First-principles data

| crystal | symmetry | system | theory | conduction-band effective mass [m_e] |
|---|---|---|---|---|
| orthorhombic perovskite PZO | Pbam | +2% biaxial strain parallel to (001) | r2SCAN meta-GGA | 0.38 |